Sc2RhIn (space group P4/mmm); r²SCAN; bulk elastic modulus 94 GPa